Simulation summary

According to r2SCAN meta-GGA, La3Mg2Pd3In in Amm2 has a formation energy of -0.74 eV/atom.
According to r2SCAN meta-GGA, Cs2LiVO4 in Cmc21 has a formation energy of -2.46 eV/atom.
At the r2SCAN+rVV10 level, Na2Sn(OH)6 in P-3 shows a formation energy of -1.47 eV/atom.
At the rev-vdW-DF2 level, HfTeS in P-3m1 shows a formation energy of -1.21 eV/atom.
At the r2SCANh level, HgZn15Ta8N24 in P1 shows a formation energy of -0.65 eV/atom.
At the r2SCAN meta-GGA level, Zn15Ge16SbP32 in I-4 shows a formation energy of -0.22 eV/atom.
According to r2SCAN meta-GGA, ZrCoSiH in P4/nmm has a formation energy of -0.71 eV/atom.
According to r2SCAN meta-GGA, SrPd2Ga3 in Cmcm has a formation energy of -0.68 eV/atom.
According to r2SCAN+rVV10, NaGeSbO5 in C2/c has a formation energy of -1.87 eV/atom.
According to r2SCAN+rVV10, Rb2Ca2Si2O7 in P-31m has a formation energy of -2.98 eV/atom.
At the r2SCAN+rVV10 level, CuCrP2S6 in C2 shows a formation energy of -0.49 eV/atom.
At the optB86b-vdW level, InGe7F32 in I-43m shows a formation energy of -2.31 eV/atom.
According to r2SCAN+rVV10, CuAlP2Se6 in P312 has a formation energy of -0.35 eV/atom.
At the PBE0 level, CoGa15Si16O48 in P31m shows a formation energy of -2.35 eV/atom.
At the r2SCAN meta-GGA level, Ag2Te4O11 in P-1 shows a formation energy of -0.88 eV/atom.
According to r2SCAN meta-GGA, PdSiSe3 in C2/m has a formation energy of -0.30 eV/atom.
At the HSE06 hybrid DFT level, Na2YSn(PO4)3 in Cc shows a formation energy of -2.48 eV/atom.
At the r2SCAN+rVV10 level, HgSbP in P3m1 shows a formation energy of 0.12 eV/atom.
According to DFT-LDA, Ni6InSi in P4/mmm has a formation energy of -0.31 eV/atom.
At the r2SCAN meta-GGA level, ThSc2 in Cmcm shows a formation energy of 0.07 eV/atom.
At the r2SCAN+rVV10 level, K2Te3 in Pnma shows a formation energy of -0.86 eV/atom.
According to r2SCAN meta-GGA, Cd2ZnS3 in Imm2 has a formation energy of -0.86 eV/atom.
At the r2SCAN meta-GGA level, NaSmO2 in R-3m shows a formation energy of -2.92 eV/atom.
At the r2SCAN meta-GGA level, Y2Ge3 in Immm shows a formation energy of -0.81 eV/atom.
At the r2SCAN+rVV10 level, Ba3CdGa in Cmcm shows a formation energy of -0.31 eV/atom.
According to HSE06 hybrid DFT, BiAlO3 in Pcca has a formation energy of -2.10 eV/atom.
At the r2SCAN+rVV10 level, MgAs2 in I4122 shows a formation energy of -0.41 eV/atom.
According to r2SCAN meta-GGA, Pt3Cd in Pm-3m has a formation energy of -0.24 eV/atom.
At the r2SCAN+rVV10 level, Mg2Ga2Se2S3 in P-3m1 shows a formation energy of -1.18 eV/atom.
According to r2SCAN+rVV10, SrPb2(BO3)2 in P-3 has a formation energy of -2.31 eV/atom.
At the r2SCAN+rVV10 level, CsCuTeS3 in P213 shows a formation energy of -0.56 eV/atom.
According to HSE06 hybrid DFT, SiTeS in P21/c has a formation energy of -0.41 eV/atom.